Computed values

## InTeS [Cmcm]
SevenNet-0 (machine-learned potential) results
remark: doubtful: it relaxed to a cell whose proportions differ from the given one's by over 8%; without LO-TO splitting
ω_max(Γ): 228 1/cm

## MgFe2 [P63/mmc], (10-10) surface, 8.3 Å film
r²SCAN+rVV10 results
electron work function: 3.93 eV

## RuH [Fm-3m], (001) surface, 11.9 Å film
HSE results
electron work function: 5.48 eV

## Ga5AlP5As [P3m1], neutral Ga vacancy (site 1 of 5), 48-atom cell
PBEsol+SOC results
highest spin moment of any atom: 0.208 Bohr magnetons
magnitude of the largest atomic orbital magnetic moment: 0.004 Bohr magnetons

## MnTl₂Cl₂Br₄ [I4/mmm], (101) facet, thickness t = 22.8 Å
HISS results
ionization potential: 7.61 eV

## Ta3W2Mo [Cmmm], neutral Mo-on-Ta antisite (next to 2 Mo and 6 W), 36-atom cell, from the pure elements
GGA-PBEsol results
ΔE_f: 0.01 eV

## Al₂RhNb [P4/mmm], (110) facet, thickness t = 10.4 Å
HSE results
electron work function: 4.35 eV

## RbCl₃ [P1̄]
PET-OMat-S (machine-learned potential) results
bulk modulus B: 3 GPa